Q: What does GW (G0W0@r2SCAN) give for BiSbIn6S12 (space group Pm) (remark: doubtful: the step to a band edge, which was taken from another method's bands, may not hold here)?
A: The calculated energy band gap is 2.4 eV.

Q: What does r2SCAN give for Rh substituting for Ta in double perovskite Sr2AlTaO6 (space group Fm-3m) (1 in 4)?
A: The lattice constant a is 7.765 Å, the average bond length at the dopant site (6 nearest neighbors) is 1.956 Å and the relative variation of the volume per atom is -0.848 %.

Task: estimate the PBEsol result for a neutral P vacancy in La8SbP3Te4 (space group R-3m) (32-atom cell).
Answer: density of states within about 0.4 eV of the Fermi energy 0.528 states/eV per atom

Q: What does HSE06 give for a neutral Ni-on-Si antisite in Ca3Ni4Si4 (space group I-43m) (33-atom cell) (remark: doubtful: the average over energy may be far from the value at the Fermi level itself, and can even change the other way)?
A: The density of states within about 0.4 eV of the Fermi energy is 0.431 states/eV per atom.

Task: estimate the r2SCAN+SOC result for MgYAg2 (space group P4/mmm, No. 123).
Answer: density of states within about 0.4 eV of the Fermi energy 0.544 states/eV per atom

Q: What does r2SCAN give for a substitutional B impurity at the Al site (site 1 of 3) in GaAl5N5P (space group R3, No. 146) (on 1 of 10 sublattice sites)?
A: The substitutional energy is 2.0 eV.

Task: estimate the GAM result for the (100) BaNiGa3 surface (space group I4mm, No. 107) (11.0 Å thin film).
Answer: E_vac − E_F 3.2 eV

Q: What does GFN1-xTB (tight binding) give for a neutral S monovacancy (site 1 of 7) in Nb2Mo2S7Se (space group Pm, No. 6) (24 atoms/cell)?
A: The density of states within about 0.4 eV of the Fermi energy is 0.543 states/eV per atom.

Q: What does r2SCAN+D3(BJ) give for a neutral Sn-on-S antisite defect in TaSnSSe3 (space group P3m1, No. 156) (24 atoms/cell)?
A: The average displacement of first-nearest-neighbor atoms away from the defect site is 0.349 Å and the largest displacement magnitude among host-lattice atoms is 0.426 Å.

Task: estimate the PBEsol result for a neutral In monovacancy (site 1 of 4) in In4Ga2PAs5 (space group P1, No. 1) (relative to the pure elements, supercell of 36 atoms).
Answer: formation energy E_f 3.0 eV

Task: estimate the r2SCAN result for a (100) film of IrCu (film thickness ~11 Å, {111}-oriented with respect to the parent cubic axes, Al in place of the outermost Cu).
Answer: density of states within about 0.2 eV of the Fermi energy 0.850 states/eV per atom

Task: estimate the LDA result for the (101) face of CdO (cadmium monoxide) (space group I4/mcm, No. 140) (8.0 Å thin film).
Answer: CBM depth below vacuum 5.1 eV

Task: estimate the PET-OMat-S (machine-learned potential) result for the (100) Y2MnAsO8 surface (space group I-4m2, No. 119) (3.5 Å thin film).
Answer: specific surface energy 0.6 J/m2

Task: estimate the PBEsol result for the (001) face of InI2 (indium(I) tetraiodoindate(III)) (space group Pnna, No. 52) (11.0 Å thin film).
Answer: CBM depth below vacuum 4.2 eV

Task: estimate the HSE12s result for the (101) ZrNb4Mn5 surface (space group P4/mmm, No. 123) (9.0 Å thin film) (remark: doubtful: it includes the strain energy of another functional's geometry).
Answer: specific surface energy 0.6 J/m2

Q: What does HISS give for a neutral Cs monovacancy in Cs2ZnS2 (space group Ibam, No. 72) (30 atoms/cell)?
A: The calculated largest gap near E_F is 3.024 eV, the calculated ε(lowest unoccupied) − ε(highest occupied) is 0.891 eV, the cell spin magnetic moment is 1 μB and the max. atomic spin moment m_s is 0.381 μB.